Calculated properties

G0W0 with spin-orbit coupling run on HgZnSeS [R3m] finished: theoretical Eg = 1.23 eV
harmonic phonons (r²SCAN+U, with PBEsol+U's Born charges) run on K3Ni2O4 [Cmcm, No. 63] finished: softest zone-centre optic mode frequency (r²SCAN+U, negative when imaginary) = 20 cm^-1, ω_max(Γ) (r2SCAN+U, no LO-TO splitting) = 706 cm^-1, wavenumber of the softest cell-doubling mode from r²SCAN+U (negative when imaginary) = 21 cm^-1, largest imaginary phonon frequency (r2SCAN+U, reported as negative, 0 if none) = 0 cm^-1, highest lattice vibrational frequency from r2SCAN with a Hubbard U correction = 727 cm^-1, r²SCAN+U mean phonon frequency ⟨ω⟩ = 295 cm^-1
r²SCANh run on SrCa3La2As2O12 [P1] finished: ΔHf = -2.84 eV per atom
r2SCAN meta-GGA run on Y2Ga3 [I4/mmm, No. 139] finished: elastic shear modulus = 26 GPa, Young's modulus (Y) = 69 GPa
r2SCAN meta-GGA run on Mg3Au2 [I4/mmm, No. 139], (105) face finished: work function Φ = 3.95 eV
r²SCAN with spin-orbit coupling run on Ba2YGaTe5 [Cmc2_1, No. 36] finished: CB-edge spin splitting Δc from r2SCAN = 13 meV, linear-in-k spin-splitting parameter of the conduction band edge from r²SCAN = 0.65 eV Å, relative weight of the Rashba component in the r2SCAN conduction-band-edge spin texture = 81 %, uniaxial spin fraction at the CB edge (r2SCAN) = 89 %, overall single-axis fraction of the CBM spin texture (r2SCAN) = 89 %, r2SCAN VBM valley splitting = 0.000 meV
r2SCAN meta-GGA run on Y3Te2S2 [C2/m] finished: atomic volume = 28.1 A^3/atom
r²SCAN+U run on Sm2NiCoO6 [P2_1/c, No. 14] (remark: 4f moments left out) finished: highest magnetic moment on any atom = 1.55 Bohr magnetons, magnetic polarization J = 0.32 T, ferromagnetic stabilization energy relative to the lowest competing magnetic order = 37 meV per magnetic atom
r2SCAN meta-GGA run on Ca2SF2 [P-3m1, No. 164] finished: total magnetic moment per atom = 0.00 μB per atom
r²SCAN with the coupling to phonons run on ScMoSi [Pnma, No. 62] finished: linear specific heat coefficient γel (r2SCAN, incl. any SOC correction) = 4.24 mJ/(mol K²)
Boltzmann equation in r²SCAN run on Y5AuTe4 [I4/m, No. 87] finished: wave-like tunneling fraction of the lattice thermal conductivity at 300 K from the Boltzmann transport equation with r2SCAN = 3.17 %, mean phonon Γ/ω at 300 K (r2SCAN BTE) = 0.99 %
r2SCAN meta-GGA run on CaPdSn2 [Cmcm, No. 63] finished: bulk modulus B0 = 65 GPa